Simulation summary

crystal  case  functional  remark  result
vapor-phase elimination of atomic H from MnH(CO) to give Mn(CO)  -  r²SCAN-D4//ωB97X-D3(BJ)  not checked against measurements; a ligand is only loosely held, with no true bond  bond strength (BDE, 0 K) 3.15 eV
the gas-phase reaction TiCl3(NHMe) → TiHCl3 + HN=CH2  -  ωB97M-V//PBE0-D3(BJ)  not checked against measurements; the saddle lies below the separated products  enthalpy of activation at 298 K (one step) 203.3 kJ/mol; one-step free-energy barrier, ΔG‡, at T = 298 K and p = 1 bar 207 kJ/mol; one-step free-energy barrier, ΔG‡, at T = 500 K and p = 1 bar 209 kJ/mol; one-step free-energy barrier, ΔG‡, at T = 700 K and p = 1 bar 210 kJ/mol
gaseous GeMe3(OH)  name: hydroxytrimethylgermane  binary-encounter-Bethe (BEB) theory on Hartree-Fock orbitals with an ωB97M-V threshold  not checked against measurements  peak total electron-impact ionisation cross-section 13.6 Å²; energy of the electron-impact ionisation cross-section maximum 76 eV
amorphous InGaZnO4  Ga atom (with a share of the trapped electrons; neighbours O at 1.88, 1.89 and 1.90 Å; nearest metal Ga at 2.60 Å; 1.56 Å from the defect) at an O vacancy (charge 0; the missing O was bonded to 2 Ga and 1 Zn; nearest metals Ga at 1.6 Å, Ga at 1.6 Å, Zn at 2.0 Å, Zn at 3.8 Å and In at 3.8 Å)  LAK on r²SCAN geometries  such values missed their lab check; a learned potential made the glass  ⁷¹Ga quadrupolar coupling constant C_Q 13.9 MHz; η (EFG) 0.40